HSE06 predicts that Zr on Al's site next to interstitial H in α-Al2O3 [R-3c] (charge -1, spin 1/2, about C1 symmetry, nucleus: Al with 6 O at 1.82 to 1.98 Å, 3.63 Å from the atom with the most spin) has a ²⁷Al nuclear quadrupole coupling constant (NQCC) of -3.60 MHz, a quadrupole asymmetry parameter of 0.72, a site spin magnetisation (Voronoi-cell integration) of 0.003 electrons, a s contribution to the site's PAW-sphere spin magnetisation of 0.002 electrons and a p-orbital spin population in the atom's PAW sphere of 0.001 electrons.
PBEsol on HSE06 geometries predicts that a defect pair of a H interstitial defect and Ca at the Al position in AlN (charge -1, spin 1/2, about Cs symmetry, nucleus: Al with 4 N at 1.85 to 1.94 Å and 1 H at 2.00 Å, 2.0 Å from the atom with the most spin, mean of 2 alike) (remark: this charge is never the stable one) has a ²⁷Al nuclear quadrupole coupling constant (NQCC) of 2.22 MHz and a site spin magnetisation (Voronoi-cell integration) of 0.005 electrons.